First-principles data

crystal; case; functional; remark; result
Pca2_1 HfO₂ (001) slab in vacuum (6 cation layers); polar axis c, 1×2 cell, with 2 × (OH⁻ added on the positive face and H⁺ added on the negative face), doped with 1 N for O and 1 F for O per 52 Å² cell, dopants in the middle layers; LDA on r2SCAN+rVV10 geometries; not checked against measurements; solution energy (taking up HF and NH3 and giving off H2O) 1.762 eV per N
slab model of the monoclinic Hf₀.₅Zr₀.₅O₂ (-111) surface (P21/c, free-standing, 6 cation layers); Hf and Zr in alternate planes, bare, doped with 2 N for O and 1 O vacancy per 44 Å² cell, dopants in the second cation layer; r2SCAN+rVV10; "not checked against measurements; includes a move of the O vacancy to the surface"; "N dopant formation energy with NH₃ as the source and H₂O as the sink 2.827 eV per N; dopant-induced shift in the vacuum-level step ΔE_vac (dopant side minus far side) -0.56 eV"